## NaNd2RuO6 in P2_1/c
HSE06 results
remark: 4f levels left out
calculated energy band gap: 2.8 eV

## AgPbSF in Cmme
HSE06 results
calculated energy band gap: 1.8 eV

## CuGaGe2N4 in Pc
HSE06 results
calculated energy band gap: 2.0 eV

## BeSnF4 in P2_1/m
HSE06+D3 results
calculated energy band gap: 5.7 eV